DFT results

Rb$_2$LiScSb$_2$ (#115)
functional: r2SCAN
heat of formation: -0.85 eV atom⁻¹

Tm$_3$O$_3$(BO$_3$) (#11)
functional: PBE
heat of formation: -3.35 eV atom⁻¹